Calculated properties

InGaZnO4 in the amorphous phase, O atom (bonded to 1 In and 2 Ga; 3.14 Å from the defect) at an O vacancy (charge 0; the missing O was bonded to 2 In and 1 Ga; nearest metals In at 1.4 Å, Ga at 1.7 Å, In at 2.2 Å, Ga at 3.7 Å and Ga at 3.7 Å) by DFT (r2SCAN) (remark: not checked against measurements; a learned potential made the glass; with the core hole its sign may differ) => initial-state O 1s binding-energy shift (relative to its element's mean in the defect-free film) 0.04 eV, initial-state O 1s binding-energy shift (relative to the same atom without the defect) 0.04 eV